{"compound": "Ru(CO)5 + CH3CH2I + H2 thermal ALD of Ru on an Ru(0001) substrate, reactants dosed in the order listed", "system": "doses: 10 Pa for 2 s then 100 Pa for 10 s then 100 Pa for 10 s, with 5 s purges", "method": "a mean-field microkinetic model on optB88-vdW//rev-vdW-DF2 (worse than guessing on published processes)", "remark": "this model missed its lab check; the model has no sink for the precursor's carbon, so any that stays limits growth; unlimited, CVD-like growth from an endless supply of gas, with solid C favoured", "net Ru deposition per ALD cycle at 100 °C [atoms/nm²]": 7.6, "net Ru deposition per ALD cycle at 200 °C [atoms/nm²]": 3600, "net Ru deposition per ALD cycle at 300 °C [atoms/nm²]": 140000, "net Ru deposition per ALD cycle at 400 °C [atoms/nm²]": 130000}
{"compound": "thermal ALD of RuSi on Ru/Si-terminated CsCl-type RuSi(110) from Ru(acac)3, then SiHCl3, then H2", "system": "doses: 10 Pa for 2 s then 100 Pa for 10 s then 100 Pa for 10 s, with 5 s purges, acac: acetylacetonate", "method": "a mean-field microkinetic model on rev-vdW-DF2 (worse than guessing on published processes)", "remark": "this model missed its lab check; the model has no sink for the precursor's carbon, so any that stays limits growth; some by-products' volatility is assumed; saturation is unsure, as dense layers rebuild the surface; no growth of RuSi, with solid SiO2 favoured; that may be false, as this functional puts deposition too far uphill; not yet steady", "net Ru deposition per ALD cycle at 100 °C [atoms/nm²]": 0.00, "net Si deposition per ALD cycle at 100 °C [atoms/nm²]": 0.00}